Calculated properties

Q: What does r²SCAN give for Sc3Ag2Al7 in R-3m?
A: The heat of formation is -0.40 eV atom⁻¹.

Task: estimate the r2SCAN+rVV10 result for HgRb2Cs2Sb2 in R-3m.
Answer: average QTAIM charge of Cs 0.69 e, average QTAIM charge of Rb 0.75 e, average QTAIM charge of Hg -0.53 e and average QTAIM charge of Sb -1.17 e

Task: estimate the r²SCAN result for In5Y4 in P63/mcm.
Answer: per-atom electron population of the occupied Y(4d) states 2.1, mean energy of the filled yttrium 4d states measured from the Fermi level -1.83 eV, per-atom electron population of the occupied In(5s) states 1.2, mean energy of the filled indium 5s states measured from the Fermi level -5.55 eV, per-atom electron population of the occupied In(5p) states 2.1 and mean energy of the filled indium 5p states measured from the Fermi level -2.22 eV

Q: What does r²SCAN give for Zn4Au2Cu3 in C2/m?
A: The volume is 13.8 A^3/atom.

Task: estimate the r²SCAN result for Ti5NbMn6 in Immm.
Answer: logarithmic volume derivative of the magnetic moment 5.47 and bulk modulus of elasticity 106 GPa

Q: What does r2SCAN+rVV10 shifted to the HSE06 gap give for In2Mg2Te5 in P-3m1?
A: The calculated E_onset − Eg is 0.43 eV, the photon energy hν at the 10 per micron onset of direct absorption is 2.23 eV, the direct contribution to the absorption coefficient at 589 nm is 7.1 per μm and the ideal PCE at 0.5 μm absorber thickness (direct transitions only) is 23.3 %.

Q: What does r²SCAN give for Sn4Pd3IrBa2 in P-4m2?
A: The stiffness coefficient c11 is 121 GPa, the stiffness coefficient c12 is 46.0 GPa, the stiffness coefficient c13 is 67.4 GPa, the stiffness coefficient c33 is 99.1 GPa and the stiffness coefficient c66 is 10.8 GPa.

Q: What does r2SCAN+rVV10 give for InOAt in Pmmn?
A: The distance to the convex hull is 62 meV/atom, the ρ_calc is 7.50 g/cm^3 and the heat of formation with spin-orbit effects included is -1.141 eV atom⁻¹.

Task: estimate the r²SCAN result for PdSb2O6 in P321.
Answer: distance between the nearest antimony and oxygen atoms 1.98 angstrom and distance between the nearest palladium and oxygen atoms 2.15 angstrom

Q: What does r²SCAN give for SnGaCu6 in Pmm2?
A: The Vzz at the Ga nucleus is 1.48 ×10²¹ V/m², the quadrupole asymmetry parameter for gallium is 0.56, the magnitude of the Ga quadrupole coupling constant is 6.14 MHz, the maximum gallium nuclear quadrupole resonance (NQR) frequency is 3.23 MHz, the Vzz at the Sn nucleus is 1.55 ×10²¹ V/m² and the quadrupole asymmetry parameter for tin is 0.36.

Task: estimate the r²SCAN result for BiMnK in P4/nmm.
Answer: mean combined spin moment of each Mn atom and the polarization it induces 4.74 μ_B

Q: What does r²SCAN give for AlNi5Y12 in Immm?
A: The mean imaginary part of the interband dielectric function from 800 to 2500 nm is 39.